Q: What does HSE give for the (110) surface of NbVMo2 in Fm-3m (8.8 Å film)?
A: The work function is 4.6 eV.

Q: What does r²SCAN give for a (100)-oriented FeNi₈Pt₂ surface in C2/m, #12 (18.5 Å thick film)?
A: The work function is 4.8 eV.

Q: What does HSE give for a (100)-oriented Hf₄PdRh surface in Cmmm, #65 (6.9 Å thick film)?
A: The work function is 3.9 eV.

Task: estimate the GGA-PBEsol result for a (100)-oriented Fe₄Si₂Tm surface in P4₂/mnm, #136 (6.9 Å thick film).
Answer: work function 4.6 eV

Task: estimate the GGA-PBEsol result for a (10-10)-oriented Al₃Cu₂PtZr₃ surface in P-62m, #189 (11.4 Å thick film).
Answer: work function 3.4 eV

Task: estimate the GGA-PBEsol result for a (001) film of SrPd5Bi2 (about 12 Å thick (on the ordered crystal's own axes)).
Answer: work function 4.3 eV

Q: What does HSE give for a (001)-oriented GeNiZr surface in P4/nmm, #129 (12.8 Å thick film)?
A: The work function is 3.1 eV.

Q: What does vdW-DF-cx give for the (110) surface of Sc2RuSn in P4/mmm (6.8 Å film)?
A: The work function is 4.1 eV.